Relaxed structures from a DFT study of V at the (11-21)[1-100] symmetric tilt grain boundary in hcp Ru

They can include metastable forms and reference structures, such as a clean host or a free molecule. Learned potentials proposed many of the starting structures, and made any amorphous part.

A slab (Ru160V, net moment 3.1 μB), relaxed in r2SCAN with the first 28 atoms held:
161
Lattice="9.3673 0 0 -4.6836 8.9433 0 0 0 37.85" pbc="T T F"
Ru 1.324 0.808 16.659
Ru 6.008 0.808 16.659
Ru -1.018 5.279 16.659
Ru 3.666 5.279 16.659
Ru -0.171 2.824 17.26
Ru 4.512 2.824 17.26
Ru -2.513 7.295 17.26
Ru 2.17 7.295 17.26
Ru 3.639 0.375 17.881
Ru 8.323 0.375 17.881
Ru 1.298 4.847 17.881
Ru 5.981 4.847 17.881
Ru 2.342 2.521 18.608
Ru 7.025 2.521 18.608
Ru 0 6.993 18.608
Ru 4.683 6.993 18.608
Ru 1.017 0.392 19.326
Ru 5.701 0.392 19.326
Ru -1.324 4.863 19.326
Ru 3.359 4.863 19.326
Ru 0.151 2.844 19.934
Ru 4.834 2.844 19.934
Ru -2.191 7.316 19.934
Ru 2.492 7.316 19.934
Ru 3.34 0.829 20.549
Ru 8.024 0.829 20.549
Ru 0.998 5.301 20.549
Ru 5.682 5.301 20.549
Ru 1.373 4.048 6.498
Ru 6.056 4.047 6.498
Ru -0.969 8.519 6.498
Ru 3.716 8.519 6.498
Ru 2.156 1.637 7.053
Ru 6.84 1.637 7.053
Ru -0.186 6.109 7.054
Ru 4.497 6.109 7.054
Ru -0.954 3.683 7.613
Ru 3.73 3.683 7.613
Ru -3.296 8.154 7.612
Ru 1.388 8.154 7.613
Ru -0.179 1.22 8.224
Ru 4.505 1.22 8.223
Ru -2.521 5.691 8.223
Ru 2.163 5.691 8.224
Ru 1.352 3.259 8.922
Ru 6.036 3.259 8.922
Ru -0.989 7.731 8.922
Ru 3.694 7.731 8.922
Ru 2.14 0.817 9.546
Ru 6.824 0.817 9.546
Ru -0.201 5.289 9.546
Ru 4.482 5.289 9.546
Ru -0.976 2.84 10.2
Ru 3.708 2.84 10.2
Ru -3.318 7.312 10.2
Ru 1.366 7.312 10.2
Ru -0.197 0.406 10.841
Ru 4.486 0.406 10.841
Ru -2.539 4.878 10.841
Ru 2.144 4.878 10.841
Ru 1.364 2.434 11.5
Ru 6.047 2.434 11.5
Ru -0.978 6.905 11.5
Ru 3.705 6.905 11.5
Ru -0.194 4.467 12.13
Ru 4.49 4.467 12.13
Ru -2.536 8.939 12.13
Ru 2.148 8.939 12.13
Ru -0.981 2.031 12.766
Ru 3.703 2.031 12.766
Ru -3.322 6.503 12.766
Ru 1.361 6.503 12.767
Ru 2.146 4.063 13.412
Ru 6.83 4.063 13.412
Ru -0.196 8.534 13.412
Ru 4.488 8.534 13.412
Ru 1.364 1.619 14.065
Ru 6.048 1.619 14.066
Ru -0.978 6.091 14.065
Ru 3.706 6.091 14.066
Ru -0.199 3.651 14.716
Ru 4.484 3.651 14.716
Ru -2.541 8.122 14.716
Ru 2.143 8.122 14.716
Ru 3.701 1.198 15.355
Ru 8.385 1.198 15.354
Ru 1.359 5.67 15.354
Ru 6.043 5.67 15.354
Ru 2.178 3.226 15.995
Ru 6.861 3.227 15.995
Ru -0.164 7.698 15.995
Ru 4.519 7.698 15.996
Ru 2.489 3.249 21.212
Ru 7.174 3.247 21.212
Ru 0.147 7.719 21.211
Ru 4.832 7.72 21.212
Ru 0.963 1.221 21.85
Ru 5.644 1.222 21.852
Ru -1.381 5.694 21.851
Ru 3.303 5.694 21.851
Ru 0.177 3.671 22.487
Ru 4.86 3.672 22.489
Ru -2.163 8.144 22.486
Ru 2.519 8.145 22.487
Ru 3.298 1.642 23.141
Ru 7.982 1.641 23.144
Ru 0.956 6.113 23.142
Ru 5.641 6.11 23.14
Ru 2.518 4.08 23.79
Ru 7.201 4.08 23.79
Ru 0.175 8.556 23.793
Ru 4.858 8.552 23.788
Ru 0.956 2.053 24.434
Ru 5.644 2.054 24.435
Ru -1.385 6.519 24.432
Ru 3.299 6.525 24.432
Ru 2.509 0.02 25.07
Ru 7.199 0.021 25.078
Ru 0.172 4.49 25.077
Ru 4.856 4.493 25.076
Ru 3.299 2.455 25.716
Ru 7.981 2.456 25.723
Ru 0.958 6.926 25.717
Ru 5.642 6.929 25.712
Ru 4.859 0.422 26.341
Ru 0.177 0.421 26.351
Ru -2.165 4.894 26.357
Ru 2.517 4.895 26.351
Ru 0.954 2.868 27.014
Ru 5.641 2.872 27.015
Ru -1.386 7.336 26.987
Ru 3.298 7.335 27.015
Ru 2.513 0.836 27.643
Ru 7.2 0.829 27.664
Ru 0.174 5.302 27.661
Ru 4.859 5.312 27.656
Ru -1.387 3.279 28.315
Ru 3.295 3.286 28.295
Ru -3.73 7.74 28.298
Ru 0.955 7.75 28.297
Ru 0.16 1.231 28.934
Ru 4.851 1.253 28.924
Ru -2.182 5.726 28.914
Ru 2.508 5.718 28.921
Ru 0.972 3.674 29.629
Ru 3.317 8.136 29.617
Ru -1.367 8.154 29.597
Ru 5.654 3.674 29.65
Ru 2.511 1.656 30.234
Ru 0.201 6.121 30.25
Ru 7.256 1.67 30.252
Ru 4.888 6.144 30.26
Ru -1.38 4.129 30.805
Ru 3.324 4.109 30.785
Ru -3.709 8.555 30.819
Ru 0.911 8.606 30.821
V 4.761 1.981 31.3
Ru 0.162 2.018 31.378
Ru -2.142 6.536 31.372
Ru 2.497 6.518 31.35
Ru 3.366 0.037 32.017

A slab (Ru160V, net moment 3.4 μB), relaxed in r2SCAN with the first 28 atoms held:
161
Lattice="9.3673 0 0 -4.6836 8.9433 0 0 0 37.85" pbc="T T F"
Ru 1.324 0.808 16.659
Ru 6.008 0.808 16.659
Ru -1.018 5.279 16.659
Ru 3.666 5.279 16.659
Ru -0.171 2.824 17.26
Ru 4.512 2.824 17.26
Ru -2.513 7.295 17.26
Ru 2.17 7.295 17.26
Ru 3.639 0.375 17.881
Ru 8.323 0.375 17.881
Ru 1.298 4.847 17.881
Ru 5.981 4.847 17.881
Ru 2.342 2.521 18.608
Ru 7.025 2.521 18.608
Ru 0 6.993 18.608
Ru 4.683 6.993 18.608
Ru 1.017 0.392 19.326
Ru 5.701 0.392 19.326
Ru -1.324 4.863 19.326
Ru 3.359 4.863 19.326
Ru 0.151 2.844 19.934
Ru 4.834 2.844 19.934
Ru -2.191 7.316 19.934
Ru 2.492 7.316 19.934
Ru 3.34 0.829 20.549
Ru 8.024 0.829 20.549
Ru 0.998 5.301 20.549
Ru 5.682 5.301 20.549
V -0.104 1.926 5.914
Ru 1.341 4.042 6.447
Ru 6.019 4.028 6.479
Ru -0.973 8.545 6.499
Ru 3.721 8.549 6.457
Ru 2.09 1.621 7.015
Ru 6.825 1.632 7.019
Ru 4.493 6.121 7.04
Ru -0.186 6.11 7.051
Ru -0.973 3.644 7.578
Ru 3.714 3.671 7.602
Ru -3.314 8.129 7.61
Ru 1.373 8.158 7.597
Ru -2.519 5.69 8.214
Ru 2.169 5.719 8.237
Ru -0.181 1.213 8.274
Ru 4.517 1.211 8.263
Ru 1.365 3.264 8.898
Ru 6.045 3.257 8.909
Ru -0.988 7.729 8.92
Ru 3.691 7.723 8.937
Ru 6.821 0.81 9.547
Ru 4.488 5.283 9.539
Ru 2.147 0.812 9.551
Ru -0.197 5.301 9.551
Ru -0.979 2.84 10.206
Ru 3.703 2.837 10.197
Ru -3.319 7.314 10.192
Ru 1.362 7.31 10.194
Ru 4.485 0.405 10.845
Ru -2.537 4.882 10.832
Ru 2.144 4.878 10.832
Ru -0.195 0.398 10.873
Ru 1.363 2.438 11.494
Ru 6.048 2.437 11.495
Ru -0.98 6.907 11.502
Ru 3.704 6.899 11.493
Ru -0.193 4.467 12.129
Ru 4.489 4.468 12.126
Ru -2.535 8.94 12.13
Ru 2.149 8.939 12.13
Ru -0.984 2.034 12.772
Ru 3.706 2.031 12.768
Ru -3.321 6.499 12.766
Ru 1.362 6.503 12.766
Ru 2.147 4.062 13.41
Ru 6.83 4.062 13.411
Ru -0.196 8.535 13.418
Ru 4.487 8.533 13.413
Ru 1.363 1.622 14.066
Ru 6.048 1.619 14.064
Ru -0.978 6.09 14.064
Ru 3.705 6.09 14.065
Ru -0.199 3.651 14.715
Ru 4.485 3.65 14.715
Ru -2.541 8.122 14.716
Ru 2.144 8.121 14.717
Ru 3.7 1.198 15.355
Ru 8.385 1.198 15.355
Ru 1.359 5.67 15.352
Ru 6.042 5.671 15.353
Ru 2.177 3.227 15.994
Ru 6.861 3.227 15.995
Ru -0.164 7.698 15.995
Ru 4.519 7.698 15.995
Ru 2.49 3.248 21.212
Ru 7.174 3.248 21.212
Ru 0.148 7.719 21.213
Ru 4.832 7.719 21.212
Ru 0.962 1.221 21.85
Ru 5.645 1.222 21.85
Ru -1.38 5.693 21.85
Ru 3.304 5.693 21.85
Ru 0.177 3.672 22.486
Ru 4.861 3.672 22.487
Ru -2.165 8.143 22.487
Ru 2.519 8.144 22.487
Ru 3.298 1.64 23.141
Ru 7.982 1.64 23.141
Ru 0.957 6.111 23.141
Ru 5.64 6.111 23.141
Ru 2.517 4.081 23.789
Ru 7.201 4.081 23.789
Ru 0.176 8.552 23.789
Ru 4.859 8.552 23.789
Ru 0.957 2.053 24.435
Ru 5.641 2.053 24.435
Ru -1.385 6.524 24.435
Ru 3.299 6.524 24.435
Ru 2.515 0.02 25.076
Ru 7.198 0.02 25.076
Ru 0.173 4.492 25.076
Ru 4.857 4.492 25.076
Ru 3.3 2.456 25.716
Ru 7.984 2.456 25.716
Ru 0.958 6.927 25.716
Ru 5.642 6.927 25.716
Ru 0.176 0.423 26.351
Ru 4.86 0.423 26.351
Ru -2.165 4.894 26.351
Ru 2.518 4.894 26.351
Ru 0.955 2.869 27.009
Ru 5.639 2.869 27.009
Ru -1.387 7.341 27.009
Ru 3.297 7.341 27.009
Ru 2.52 0.831 27.649
Ru 7.203 0.831 27.649
Ru 0.178 5.302 27.649
Ru 4.862 5.302 27.65
Ru -1.389 3.279 28.304
Ru 3.295 3.279 28.304
Ru -3.731 7.751 28.304
Ru 0.953 7.751 28.304
Ru 0.164 1.25 28.926
Ru 4.847 1.25 28.927
Ru -2.178 5.721 28.927
Ru 2.505 5.721 28.927
Ru 0.974 3.682 29.625
Ru 5.658 3.681 29.625
Ru -1.368 8.153 29.625
Ru 3.316 8.153 29.624
Ru 2.541 1.672 30.236
Ru 7.225 1.672 30.236
Ru 0.2 6.144 30.236
Ru 4.883 6.144 30.236
Ru -1.375 4.098 30.796
Ru 3.309 4.098 30.795
Ru -3.717 8.571 30.795
Ru 0.967 8.57 30.795
Ru 0.185 2.038 31.351
Ru 4.869 2.038 31.352
Ru -2.157 6.509 31.352
Ru 2.527 6.51 31.352

A slab (Ru159V, net moment 2.6 μB), relaxed in r2SCAN with the first 28 atoms held:
160
Lattice="9.3673 0 0 -4.6836 8.9433 0 0 0 37.85" pbc="T T F"
Ru 1.324 0.808 16.659
Ru 6.008 0.808 16.659
Ru -1.018 5.279 16.659
Ru 3.666 5.279 16.659
Ru -0.171 2.824 17.26
Ru 4.512 2.824 17.26
Ru -2.513 7.295 17.26
Ru 2.17 7.295 17.26
Ru 3.639 0.375 17.881
Ru 8.323 0.375 17.881
Ru 1.298 4.847 17.881
Ru 5.981 4.847 17.881
Ru 2.342 2.521 18.608
Ru 7.025 2.521 18.608
Ru 0 6.993 18.608
Ru 4.683 6.993 18.608
Ru 1.017 0.392 19.326
Ru 5.701 0.392 19.326
Ru -1.324 4.863 19.326
Ru 3.359 4.863 19.326
Ru 0.151 2.844 19.934
Ru 4.834 2.844 19.934
Ru -2.191 7.316 19.934
Ru 2.492 7.316 19.934
Ru 3.34 0.829 20.549
Ru 8.024 0.829 20.549
Ru 0.998 5.301 20.549
Ru 5.682 5.301 20.549
Ru 1.37 4.045 6.489
Ru 6.061 4.004 6.467
Ru -0.969 8.505 6.488
Ru 3.616 8.474 6.484
Ru 2.162 1.626 7.045
Ru -0.181 6.104 7.055
Ru 4.493 6.111 7.073
V 6.853 1.724 7.155
Ru -0.945 3.674 7.627
Ru 3.74 3.696 7.609
Ru -3.29 8.144 7.609
Ru 1.415 8.18 7.577
Ru -0.188 1.2 8.221
Ru 4.493 1.218 8.198
Ru -2.518 5.669 8.217
Ru 2.161 5.689 8.22
Ru 6.044 3.247 8.925
Ru 1.352 3.252 8.92
Ru -0.994 7.723 8.921
Ru 3.701 7.728 8.933
Ru 2.134 0.805 9.544
Ru 6.84 0.807 9.549
Ru -0.201 5.287 9.551
Ru 4.478 5.294 9.55
Ru -0.97 2.84 10.197
Ru 3.707 2.838 10.195
Ru -3.318 7.304 10.198
Ru 1.359 7.315 10.205
Ru -0.19 0.408 10.838
Ru 4.482 0.405 10.829
Ru -2.534 4.878 10.843
Ru 2.144 4.877 10.84
Ru 1.367 2.433 11.501
Ru 6.044 2.431 11.497
Ru -0.976 6.907 11.497
Ru 3.707 6.907 11.501
Ru -0.192 4.465 12.131
Ru 4.489 4.467 12.129
Ru -2.536 8.936 12.133
Ru 2.146 8.936 12.142
Ru -0.979 2.029 12.767
Ru 3.704 2.03 12.762
Ru -3.323 6.502 12.769
Ru 1.359 6.5 12.765
Ru 2.148 4.062 13.411
Ru 6.83 4.062 13.413
Ru -0.195 8.535 13.412
Ru 4.491 8.534 13.414
Ru 1.365 1.619 14.066
Ru 6.046 1.62 14.068
Ru -0.977 6.089 14.065
Ru 3.706 6.09 14.064
Ru -0.199 3.65 14.715
Ru 4.485 3.65 14.715
Ru -2.54 8.121 14.717
Ru 2.142 8.123 14.709
Ru 3.701 1.198 15.354
Ru 8.385 1.199 15.354
Ru 1.36 5.67 15.354
Ru 6.042 5.668 15.355
Ru 2.178 3.226 15.996
Ru 6.861 3.226 15.995
Ru -0.164 7.698 15.994
Ru 4.519 7.698 15.995
Ru 2.49 3.248 21.213
Ru 7.174 3.247 21.212
Ru 0.148 7.719 21.213
Ru 4.832 7.719 21.213
Ru 0.962 1.221 21.85
Ru 5.645 1.221 21.85
Ru -1.38 5.693 21.85
Ru 3.304 5.693 21.85
Ru 0.177 3.672 22.487
Ru 4.861 3.672 22.487
Ru -2.165 8.143 22.487
Ru 2.519 8.143 22.487
Ru 3.298 1.64 23.141
Ru 7.982 1.64 23.141
Ru 0.956 6.111 23.141
Ru 5.64 6.111 23.141
Ru 2.517 4.081 23.789
Ru 7.201 4.081 23.789
Ru 0.176 8.552 23.789
Ru 4.859 8.552 23.789
Ru 0.957 2.053 24.435
Ru 5.641 2.053 24.435
Ru -1.385 6.524 24.435
Ru 3.299 6.524 24.435
Ru 2.515 0.02 25.076
Ru 7.198 0.02 25.076
Ru 0.173 4.492 25.076
Ru 4.857 4.492 25.076
Ru 3.3 2.455 25.716
Ru 7.984 2.456 25.716
Ru 0.958 6.927 25.716
Ru 5.642 6.927 25.716
Ru 0.176 0.423 26.351
Ru 4.86 0.423 26.351
Ru -2.165 4.894 26.351
Ru 2.518 4.894 26.351
Ru 0.955 2.869 27.009
Ru 5.639 2.869 27.009
Ru -1.387 7.341 27.009
Ru 3.297 7.341 27.009
Ru 2.52 0.831 27.649
Ru 7.203 0.831 27.649
Ru 0.178 5.302 27.649
Ru 4.861 5.302 27.65
Ru -1.389 3.279 28.304
Ru 3.295 3.279 28.304
Ru -3.731 7.751 28.304
Ru 0.953 7.751 28.304
Ru 0.164 1.25 28.927
Ru 4.847 1.25 28.927
Ru -2.178 5.721 28.927
Ru 2.505 5.721 28.927
Ru 0.974 3.681 29.625
Ru 5.658 3.681 29.625
Ru -1.368 8.153 29.625
Ru 3.316 8.153 29.625
Ru 2.541 1.672 30.236
Ru 7.225 1.672 30.236
Ru 0.199 6.144 30.236
Ru 4.883 6.144 30.236
Ru -1.375 4.098 30.796
Ru 3.309 4.098 30.796
Ru -3.717 8.57 30.796
Ru 0.967 8.57 30.796
Ru 0.185 2.038 31.352
Ru 4.869 2.038 31.352
Ru -2.157 6.509 31.352
Ru 2.527 6.51 31.352

A slab (Ru159V, net moment 1 μB), relaxed in r2SCAN with the first 28 atoms held:
160
Lattice="9.3673 0 0 -4.6836 8.9433 0 0 0 37.85" pbc="T T F"
Ru 1.324 0.808 16.659
Ru 6.008 0.808 16.659
Ru -1.018 5.279 16.659
Ru 3.666 5.279 16.659
Ru -0.171 2.824 17.26
Ru 4.512 2.824 17.26
Ru -2.513 7.295 17.26
Ru 2.17 7.295 17.26
Ru 3.639 0.375 17.881
Ru 8.323 0.375 17.881
Ru 1.298 4.847 17.881
Ru 5.981 4.847 17.881
Ru 2.342 2.521 18.608
Ru 7.025 2.521 18.608
Ru 0 6.993 18.608
Ru 4.683 6.993 18.608
Ru 1.017 0.392 19.326
Ru 5.701 0.392 19.326
Ru -1.324 4.863 19.326
Ru 3.359 4.863 19.326
Ru 0.151 2.844 19.934
Ru 4.834 2.844 19.934
Ru -2.191 7.316 19.934
Ru 2.492 7.316 19.934
Ru 3.34 0.829 20.549
Ru 8.024 0.829 20.549
Ru 0.998 5.301 20.549
Ru 5.682 5.301 20.549
Ru 1.372 4.048 6.491
Ru 6.055 4.048 6.491
Ru -0.97 8.52 6.491
Ru 3.713 8.52 6.491
Ru 2.156 1.632 7.057
Ru 6.84 1.632 7.057
Ru -0.186 6.103 7.057
Ru 4.498 6.103 7.057
Ru -0.954 3.68 7.615
Ru 3.73 3.68 7.615
Ru -3.296 8.152 7.615
Ru 1.388 8.152 7.615
Ru -0.177 1.22 8.223
Ru 4.507 1.22 8.223
Ru -2.519 5.691 8.223
Ru 2.165 5.691 8.223
Ru 1.351 3.26 8.921
Ru 6.035 3.26 8.921
Ru -0.991 7.732 8.921
Ru 3.693 7.732 8.921
Ru 2.139 0.818 9.547
Ru 6.823 0.818 9.547
Ru -0.202 5.289 9.547
Ru 4.481 5.289 9.547
Ru -0.976 2.84 10.2
Ru 3.707 2.84 10.2
Ru -3.318 7.312 10.2
Ru 1.366 7.312 10.2
Ru -0.197 0.406 10.841
Ru 4.487 0.406 10.841
Ru -2.538 4.878 10.841
Ru 2.145 4.878 10.841
Ru 1.364 2.434 11.499
Ru 6.047 2.434 11.499
Ru -0.978 6.906 11.499
Ru 3.706 6.906 11.499
Ru -0.194 4.467 12.131
Ru 4.49 4.467 12.131
Ru -2.536 8.939 12.131
Ru 2.148 8.939 12.131
Ru -0.981 2.031 12.767
Ru 3.703 2.031 12.767
Ru -3.322 6.503 12.766
Ru 1.361 6.503 12.766
Ru 2.146 4.063 13.412
Ru 6.83 4.063 13.412
Ru -0.196 8.534 13.412
Ru 4.488 8.534 13.412
Ru 1.364 1.62 14.065
Ru 6.048 1.62 14.065
Ru -0.978 6.091 14.065
Ru 3.706 6.091 14.065
Ru -0.199 3.651 14.716
Ru 4.484 3.651 14.716
Ru -2.541 8.122 14.716
Ru 2.143 8.122 14.716
Ru 3.701 1.198 15.354
Ru 8.385 1.198 15.355
Ru 1.359 5.67 15.354
Ru 6.043 5.67 15.354
Ru 2.177 3.227 15.995
Ru 6.861 3.227 15.995
Ru -0.164 7.698 15.995
Ru 4.519 7.698 15.995
Ru 2.49 3.248 21.213
Ru 7.173 3.248 21.212
Ru 0.148 7.72 21.212
Ru 4.832 7.72 21.213
Ru 5.646 1.221 21.849
Ru 0.96 1.223 21.854
Ru -1.38 5.694 21.85
Ru 3.304 5.692 21.85
Ru 0.176 3.672 22.485
Ru 4.861 3.672 22.485
Ru -2.165 8.143 22.488
Ru 2.519 8.143 22.487
Ru 3.299 1.64 23.14
Ru 7.981 1.64 23.141
Ru 0.957 6.111 23.141
Ru 5.641 6.112 23.142
Ru 2.518 4.082 23.789
Ru 7.201 4.082 23.79
Ru 0.176 8.554 23.787
Ru 4.859 8.551 23.788
Ru 0.957 2.051 24.431
Ru 5.642 2.054 24.434
Ru -1.383 6.525 24.436
Ru 3.299 6.524 24.439
Ru 2.515 0.021 25.074
Ru 7.198 0.017 25.079
Ru 0.171 4.49 25.077
Ru 4.856 4.494 25.078
Ru 3.302 2.457 25.715
Ru 7.98 2.454 25.716
Ru 0.961 6.931 25.713
Ru 5.641 6.927 25.719
Ru 0.176 0.425 26.352
Ru 4.86 0.422 26.352
Ru -2.163 4.894 26.352
Ru 2.515 4.891 26.355
Ru 0.965 2.865 27.003
Ru 5.637 2.863 27.012
Ru -1.387 7.345 27.011
Ru 3.297 7.341 27.007
Ru 2.523 0.831 27.647
Ru 4.858 5.301 27.649
Ru 7.206 0.828 27.651
Ru 0.178 5.303 27.652
Ru -1.386 3.281 28.308
Ru 3.273 3.272 28.301
Ru -3.73 7.749 28.311
Ru 0.952 7.737 28.306
Ru 4.851 1.249 28.924
Ru 0.162 1.269 28.926
Ru -2.183 5.717 28.925
Ru 2.504 5.719 28.93
Ru 5.648 3.68 29.622
Ru -1.373 8.146 29.621
Ru 3.315 8.153 29.636
V 0.952 3.674 29.669
Ru 2.544 1.643 30.234
Ru 7.229 1.671 30.225
Ru 0.2 6.139 30.231
Ru 4.885 6.146 30.239
Ru -1.354 4.068 30.796
Ru 3.288 4.077 30.794
Ru -3.728 8.617 30.785
Ru 0.974 8.581 30.79
Ru 0.265 2.176 31.336
Ru -2.178 6.483 31.348
Ru 2.507 6.497 31.346
Ru 4.864 2.037 31.361

A slab (Ru159V, net moment 0.4 μB), relaxed in r2SCAN with the first 28 atoms held:
160
Lattice="9.3673 0 0 -4.6836 8.9433 0 0 0 37.85" pbc="T T F"
Ru 1.324 0.808 16.659
Ru 6.008 0.808 16.659
Ru -1.018 5.279 16.659
Ru 3.666 5.279 16.659
Ru -0.171 2.824 17.26
Ru 4.512 2.824 17.26
Ru -2.513 7.295 17.26
Ru 2.17 7.295 17.26
Ru 3.639 0.375 17.881
Ru 8.323 0.375 17.881
Ru 1.298 4.847 17.881
Ru 5.981 4.847 17.881
Ru 2.342 2.521 18.608
Ru 7.025 2.521 18.608
Ru 0 6.993 18.608
Ru 4.683 6.993 18.608
Ru 1.017 0.392 19.326
Ru 5.701 0.392 19.326
Ru -1.324 4.863 19.326
Ru 3.359 4.863 19.326
Ru 0.151 2.844 19.934
Ru 4.834 2.844 19.934
Ru -2.191 7.316 19.934
Ru 2.492 7.316 19.934
Ru 3.34 0.829 20.549
Ru 8.024 0.829 20.549
Ru 0.998 5.301 20.549
Ru 5.682 5.301 20.549
Ru 1.372 4.048 6.491
Ru 6.055 4.048 6.491
Ru -0.97 8.519 6.491
Ru 3.714 8.52 6.491
Ru 2.157 1.631 7.057
Ru 6.84 1.631 7.057
Ru -0.185 6.103 7.057
Ru 4.498 6.103 7.057
Ru -0.954 3.68 7.615
Ru 3.73 3.68 7.615
Ru -3.296 8.152 7.615
Ru 1.388 8.152 7.615
Ru -0.177 1.22 8.223
Ru 4.506 1.22 8.223
Ru -2.519 5.691 8.223
Ru 2.164 5.691 8.223
Ru 1.351 3.26 8.921
Ru 6.035 3.26 8.921
Ru -0.991 7.732 8.921
Ru 3.693 7.731 8.921
Ru 2.14 0.818 9.547
Ru 6.823 0.818 9.547
Ru -0.202 5.289 9.547
Ru 4.481 5.289 9.547
Ru -0.976 2.84 10.2
Ru 3.707 2.84 10.2
Ru -3.318 7.312 10.2
Ru 1.366 7.312 10.2
Ru -0.197 0.406 10.841
Ru 4.487 0.406 10.841
Ru -2.539 4.878 10.841
Ru 2.145 4.878 10.841
Ru 1.364 2.434 11.499
Ru 6.047 2.434 11.499
Ru -0.978 6.906 11.499
Ru 3.706 6.906 11.499
Ru -0.194 4.467 12.131
Ru 4.49 4.467 12.131
Ru -2.536 8.939 12.131
Ru 2.148 8.939 12.131
Ru -0.981 2.031 12.766
Ru 3.703 2.031 12.766
Ru -3.322 6.503 12.767
Ru 1.361 6.503 12.766
Ru 2.146 4.062 13.412
Ru 6.83 4.063 13.412
Ru -0.196 8.534 13.412
Ru 4.488 8.534 13.412
Ru 1.364 1.62 14.066
Ru 6.048 1.62 14.065
Ru -0.978 6.091 14.065
Ru 3.706 6.091 14.066
Ru -0.199 3.651 14.716
Ru 4.484 3.651 14.715
Ru -2.541 8.122 14.716
Ru 2.142 8.122 14.716
Ru 3.701 1.198 15.354
Ru 8.385 1.198 15.355
Ru 1.359 5.67 15.354
Ru 6.043 5.67 15.354
Ru 2.178 3.227 15.995
Ru 6.861 3.226 15.995
Ru -0.164 7.698 15.995
Ru 4.519 7.698 15.996
Ru 2.489 3.248 21.212
Ru 7.174 3.247 21.212
Ru 0.148 7.719 21.211
Ru 4.832 7.72 21.215
Ru 0.962 1.221 21.85
Ru 5.646 1.221 21.849
Ru -1.38 5.692 21.849
Ru 3.304 5.692 21.85
Ru 0.176 3.671 22.486
Ru 4.861 3.672 22.486
Ru -2.165 8.143 22.487
Ru 2.519 8.144 22.486
Ru 3.299 1.641 23.143
Ru 7.981 1.64 23.144
Ru 0.957 6.112 23.139
Ru 5.64 6.11 23.14
Ru 2.518 4.082 23.79
Ru 7.201 4.08 23.789
Ru 0.174 8.551 23.786
Ru 4.86 8.553 23.791
Ru 0.96 2.053 24.437
Ru 5.641 2.052 24.433
Ru -1.384 6.521 24.438
Ru 3.299 6.525 24.435
Ru 2.519 0.02 25.078
Ru 7.195 0.022 25.079
Ru 0.17 4.495 25.075
Ru 4.856 4.491 25.074
Ru 3.298 2.454 25.716
Ru 7.986 2.454 25.719
Ru 0.958 6.925 25.714
Ru 5.645 6.929 25.714
Ru 4.861 0.417 26.349
Ru -2.162 4.896 26.348
Ru 0.167 0.423 26.354
Ru 2.519 4.899 26.351
Ru 0.952 2.86 27.023
Ru 5.639 2.866 27.005
Ru -1.387 7.335 27.008
Ru 3.297 7.341 27.009
Ru 7.213 0.828 27.649
Ru 4.86 5.299 27.649
Ru 2.522 0.833 27.662
Ru 0.178 5.29 27.652
Ru -1.38 3.263 28.306
Ru 3.293 3.278 28.299
Ru 0.959 7.75 28.302
Ru -3.741 7.764 28.305
V 0.163 1.249 28.92
Ru 4.847 1.247 28.924
Ru -2.179 5.724 28.922
Ru 2.513 5.712 28.923
Ru 0.964 3.681 29.623
Ru 5.659 3.689 29.616
Ru -1.359 8.146 29.62
Ru 3.319 8.145 29.614
Ru 2.537 1.665 30.223
Ru 7.239 1.672 30.247
Ru 0.201 6.146 30.235
Ru 4.888 6.157 30.219
Ru -1.385 4.114 30.778
Ru 3.317 4.085 30.792
Ru -3.699 8.573 30.772
Ru 0.972 8.565 30.79
Ru 0.15 1.979 31.275
Ru 4.874 2.049 31.342
Ru -2.165 6.506 31.359
Ru 2.512 6.491 31.357
